* Zr2N2Te [P63/mmc], at 15 GPa: revTPSS mean density of states in a window of roughly ±0.2 eV centred on E_F 0.083 states/eV per atom